Computed values

## aqueous [Ba(C6H5O7)(OH)(H2O)6]²⁻, distorted bicapped square antiprismatic, singlet, ligand bound by 1 alcohol OH and 2 carboxyl O, protonated at coordinated alcohol O; ligand, in any protonation state: citrate
ωB97M-V/SMD//B3LYP-D4 with no outer waters results
bond order (Wiberg) between Ba and the ligand alcohol OH: 0.04
highest Wiberg bond index for coordination of the ligand's carboxyl oxygen to barium: 0.06
lowest Ba–OH2 Wiberg bond index: 0.03
Ba–H₂O Wiberg bond order (highest value): 0.04